DFT results

1. NaTaN2 (R-3m), electrons: r2SCAN + spin-orbit coupling absolute Seebeck coefficient S(T = 300 K) at doping level N = 1e+18 cm⁻³ -564 μV K⁻¹, absolute Seebeck coefficient S(T = 300 K) at doping level N = 1e+19 cm⁻³ -367 μV K⁻¹, absolute Seebeck coefficient S(T = 300 K) at doping level N = 1e+20 cm⁻³ -181 μV K⁻¹, absolute Seebeck coefficient S(T = 300 K) at doping level N = 1e+21 cm⁻³ -59 μV K⁻¹
2. orthorhombic F5 N2 Sb1 (Immm), p-type transport: r2SCAN + spin-orbit coupling (remark: The holes are so heavy that they may hop rather than move in bands, which the calculation assumes) absolute Seebeck coefficient S(T = 300 K) at doping level N = 1e+18 cm⁻³ 818 μV K⁻¹, absolute Seebeck coefficient S(T = 300 K) at doping level N = 1e+19 cm⁻³ 619 μV K⁻¹, absolute Seebeck coefficient S(T = 300 K) at doping level N = 1e+20 cm⁻³ 421 μV K⁻¹, absolute Seebeck coefficient S(T = 300 K) at doping level N = 1e+21 cm⁻³ 222 μV K⁻¹
3. Y3CuGeS7 (P63), electrons: r2SCAN + spin-orbit coupling absolute Seebeck coefficient S(T = 300 K) at doping level N = 1e+18 cm⁻³ -534 μV K⁻¹, absolute Seebeck coefficient S(T = 300 K) at doping level N = 1e+19 cm⁻³ -339 μV K⁻¹, absolute Seebeck coefficient S(T = 300 K) at doping level N = 1e+20 cm⁻³ -169 μV K⁻¹, absolute Seebeck coefficient S(T = 300 K) at doping level N = 1e+21 cm⁻³ -74 μV K⁻¹
4. monoclinic CdC$_4$N$_2$H$_4$Cl$_2$ (C2/m), electrons in the conduction band: r2SCAN + spin-orbit coupling absolute Seebeck coefficient S(T = 300 K) at doping level N = 1e+18 cm⁻³ -575 μV K⁻¹, absolute Seebeck coefficient S(T = 300 K) at doping level N = 1e+19 cm⁻³ -378 μV K⁻¹, absolute Seebeck coefficient S(T = 300 K) at doping level N = 1e+20 cm⁻³ -190 μV K⁻¹, absolute Seebeck coefficient S(T = 300 K) at doping level N = 1e+21 cm⁻³ -53 μV K⁻¹
5. 3R-Lu$_2$CCl$_2$, electrons in the conduction band: HSE06 + spin-orbit coupling absolute Seebeck coefficient S(T = 300 K) at doping level N = 1e+18 cm⁻³ -603 μV K⁻¹, absolute Seebeck coefficient S(T = 300 K) at doping level N = 1e+19 cm⁻³ -404 μV K⁻¹, absolute Seebeck coefficient S(T = 300 K) at doping level N = 1e+20 cm⁻³ -208 μV K⁻¹, absolute Seebeck coefficient S(T = 300 K) at doping level N = 1e+21 cm⁻³ -43 μV K⁻¹
6. B2CS (I-42d), electrons: HSE06 + spin-orbit coupling absolute Seebeck coefficient S(T = 300 K) at doping level N = 1e+18 cm⁻³ -454 μV K⁻¹, absolute Seebeck coefficient S(T = 300 K) at doping level N = 1e+19 cm⁻³ -259 μV K⁻¹, absolute Seebeck coefficient S(T = 300 K) at doping level N = 1e+20 cm⁻³ -102 μV K⁻¹, absolute Seebeck coefficient S(T = 300 K) at doping level N = 1e+21 cm⁻³ -26 μV K⁻¹
7. Sc2W3O12 (Pbcn), electrons: DFT-HSE06 absolute Seebeck coefficient S(T = 300 K) at doping level N = 1e+18 cm⁻³ -608 μV K⁻¹, absolute Seebeck coefficient S(T = 300 K) at doping level N = 1e+19 cm⁻³ -410 μV K⁻¹, absolute Seebeck coefficient S(T = 300 K) at doping level N = 1e+20 cm⁻³ -215 μV K⁻¹, absolute Seebeck coefficient S(T = 300 K) at doping level N = 1e+21 cm⁻³ -60 μV K⁻¹
8. La2ZnTiO6 (P21/c), electrons: HSE06 + spin-orbit coupling absolute Seebeck coefficient S(T = 300 K) at doping level N = 1e+18 cm⁻³ -679 μV K⁻¹, absolute Seebeck coefficient S(T = 300 K) at doping level N = 1e+19 cm⁻³ -480 μV K⁻¹, absolute Seebeck coefficient S(T = 300 K) at doping level N = 1e+20 cm⁻³ -286 μV K⁻¹, absolute Seebeck coefficient S(T = 300 K) at doping level N = 1e+21 cm⁻³ -114 μV K⁻¹